Simulation summary

Formula & Symmetry & System & Theory & Result \\
\hline
Pu$_{3}$PaRb$_{3}$Se$_{8}$ & R$\bar{3}$m & - & r2SCAN+rVV10 & electron mass (in the ab plane) 30 m_e \\
HgAg$_{2}$SiSeS$_{3}$ & Cm & - & r2SCAN meta-GGA & elastic constant (C46) 0.3 GPa \\
TlLiNaSb & F$\bar{4}$3m & - & r2SCAN+SOC & valence spin splitting 29 meV; valence spin splitting coefficient α 1.6 eV Å; conduction spin splitting 41 meV; conduction spin splitting coefficient α 2.1 eV Å \\
AlCsP$_{2}$Se$_{2}$S$_{5}$ & C2 & - & r2SCAN+rVV10 & electron mass (at 16° from the normal to the bc plane) 0.63 m_e; electron mass (along b) 1.7 m_e; electron mass (at 16° from c) 3.0 m_e \\
YMg2Ga & P4/mmm & - & r2SCAN meta-GGA & field gradient Vzz (Ga) 6.69 ×10²¹ V/m²; field gradient's asymmetry (Ga) 0.00; quadrupole coupling size (Ga) 27.7 MHz; highest NQR line (Ga) 13.8 MHz \\
NiSbTe & P2$_{1}$/c & 121Sb nuclear gamma resonance (NGR) spectrum & r2SCAN meta-GGA & isomer shift against InSb (Sb) -2.01 mm/s; quadrupole coupling (Sb) -10.98 mm/s; field gradient Vzz (Sb) 25.0 ×10²¹ V/m²; field gradient's asymmetry (Sb) 0.21 \\
ZrCrCuS$_{4}$ & P2/m & - & r2SCAN meta-GGA & hole mass (at 3° from [101]) 0.13 m_e; hole mass (at 5° from [10−1]) 1.0 m_e; hole mass (along b) 1.0 m_e \\
CsSbTeO$_{6}$ & Imma & - & r2SCAN meta-GGA & hole mass (along a) 1.6 m_e; hole mass (along c) 3.1 m_e; hole mass (along b) 6.3 m_e \\
TiTl$_{2}$Br$_{2}$Cl$_{4}$ & C2/m & - & HSE06 hybrid DFT & calculated least direct gap 2.84 eV; calculated band gap with spin-orbit coupling 2.57 eV; calculated least direct gap with spin-orbit coupling 2.81 eV \\
K$_{4}$RuN$_{6}$O$_{12}$ & R$\bar{3}$ & - & r2SCAN meta-GGA & shear modulus 11.8 GPa; Young's modulus 29.5 GPa; Poisson ratio 0.25; density 2.51 g/cm³; hydrostatic bulk modulus 19.9 GPa; universal anisotropy index 0.24 \\
Pt$_{3}$Ni & Pnma & - & r2SCAN meta-GGA & sizes of spin moments (with spin-orbit coupling, Ni) 1.10 μB; net spin moment (with spin-orbit coupling) 1.78 μB per formula unit \\
Al$_{2}$Mn$_{5}$SiB$_{2}$ & P4/mbm & - & r2SCAN meta-GGA & field gradient Vzz (B) -0.55 ×10²¹ V/m²; field gradient's asymmetry (B) 0.70; quadrupole coupling size (B) 0.541 MHz; highest NQR line (B) 0.292 MHz \\